First-principles data

We ran DFT (r2SCAN) on YCo3Si2 (space group P6/mmm) and found that its n(Y 4d) per atom summed over filled states is 2.3, its occupied Y 4d band center relative to the Fermi level is -2.65 eV, its n(Co 3d) per atom summed over filled states is 8.0, its occupied Co 3d band center relative to the Fermi level is -1.80 eV, its n(Si 3p) per atom summed over filled states is 2.9 and its occupied Si 3p band center relative to the Fermi level is -4.12 eV.
When Ba7Cl2F12 (space group P-6) is calculated with DFT (r2SCAN), the n(Ba 5p) per atom summed over filled states is 5.9, the band center ε_5p − E_VBM of occupied Ba states is -8.99 eV, the n(Cl 3p) per atom summed over filled states is 5.8, the band center ε_3p − E_VBM of occupied Cl states is -0.35 eV, the n(F 2p) per atom summed over filled states is 5.8 and the band center ε_2p − E_VBM of occupied F states is -1.43 eV.
When NiIrO4 (space group P2/c) is calculated with r2SCAN+U, the n(Ni 3d) per atom summed over filled states is 8.1, the band center ε_3d − E_VBM of occupied Ni states is -3.29 eV, the n(Ir 5d) per atom summed over filled states is 6.2, the band center ε_5d − E_VBM of occupied Ir states is -4.95 eV, the n(O 2p) per atom summed over filled states is 4.9 and the band center ε_2p − E_VBM of occupied O states is -4.07 eV.
We ran r2SCAN+rVV10 on C16H11ClN2O4 (space group P-1) and found that its n(C 2p) per atom summed over filled states is 2.7, its band center ε_2p − E_VBM of occupied C states is -4.64 eV, its n(H 1s) per atom summed over filled states is 0.7, its band center ε_1s − E_VBM of occupied H states is -5.66 eV, its n(O 2p) per atom summed over filled states is 4.5 and its band center ε_2p − E_VBM of occupied O states is -3.43 eV.
We ran DFT (r2SCAN) on Ca3Au2Ga4 (space group C2/m) and found that its n(Au 5d) per atom summed over filled states is 9.7, its occupied Au 5d band center relative to the Fermi level is -4.80 eV, its n(Ga 4s) per atom summed over filled states is 1.3, its occupied Ga 4s band center relative to the Fermi level is -6.24 eV, its n(Ga 4p) per atom summed over filled states is 2.7 and its occupied Ga 4p band center relative to the Fermi level is -2.35 eV.
When TbNi(SO4)(OH)3 (space group Pnma) is calculated with r2SCAN+U, the n(Tb 5d) per atom summed over filled states is 1.1, the band center ε_5d − E_VBM of occupied Tb states is -4.02 eV, the n(Ni 3d) per atom summed over filled states is 8.2, the band center ε_3d − E_VBM of occupied Ni states is -2.25 eV, the n(H 1s) per atom summed over filled states is 0.3 and the band center ε_1s − E_VBM of occupied H states is -6.12 eV.
We ran DFT (r2SCAN) on Sr2Au5Ga2 (space group P4/mmm) and found that its n(Au 5d) per atom summed over filled states is 9.7, its occupied Au 5d band center relative to the Fermi level is -4.75 eV, its n(Ga 4s) per atom summed over filled states is 1.3, its occupied Ga 4s band center relative to the Fermi level is -7.00 eV, its n(Ga 4p) per atom summed over filled states is 2.7 and its occupied Ga 4p band center relative to the Fermi level is -3.40 eV.
We ran r2SCAN+U on Pb2MnTeO6 (space group Fm-3m) and found that its n(Te 5s) per atom summed over filled states is 0.7, its band center ε_5s − E_VBM of occupied Te states is -10.90 eV, its n(Te 5p) per atom summed over filled states is 1.2, its band center ε_5p − E_VBM of occupied Te states is -7.02 eV, its n(O 2p) per atom summed over filled states is 5.1 and its band center ε_2p − E_VBM of occupied O states is -3.82 eV.
When Sc2Au8Al (space group Immm) is calculated with DFT (r2SCAN), the n(Sc 3d) per atom summed over filled states is 1.9, the occupied Sc 3d band center relative to the Fermi level is -2.86 eV, the n(Au 5d) per atom summed over filled states is 9.7, the occupied Au 5d band center relative to the Fermi level is -4.92 eV, the n(Al 3p) per atom summed over filled states is 2.6 and the occupied Al 3p band center relative to the Fermi level is -4.32 eV.
When ZrPdAl2 (space group P4/mmm) is calculated with DFT (r2SCAN), the n(Zr 4d) per atom summed over filled states is 3.2, the occupied Zr 4d band center relative to the Fermi level is -1.70 eV, the n(Pd 4d) per atom summed over filled states is 9.4, the occupied Pd 4d band center relative to the Fermi level is -4.09 eV, the n(Al 3p) per atom summed over filled states is 2.2 and the occupied Al 3p band center relative to the Fermi level is -3.37 eV.
We ran DFT (r2SCAN) on Ag2MgSiS4 (space group I-42m) and found that its n(Ag 4d) per atom summed over filled states is 9.8, its band center ε_4d − E_VBM of occupied Ag states is -3.03 eV, its n(Si 3p) per atom summed over filled states is 2.2, its n(S 3p) per atom summed over filled states is 5.0 and its band center ε_3p − E_VBM of occupied S states is -3.15 eV.
We ran DFT (r2SCAN) on InMo2O7F (space group P2/c) and found that its n(In 5s) per atom summed over filled states is 0.4, its band center ε_5s − E_VBM of occupied In states is -5.59 eV, its n(In 5p) per atom summed over filled states is 0.6, its band center ε_5p − E_VBM of occupied In states is -3.98 eV, its n(Mo 4d) per atom summed over filled states is 3.3 and its band center ε_4d − E_VBM of occupied Mo states is -3.89 eV.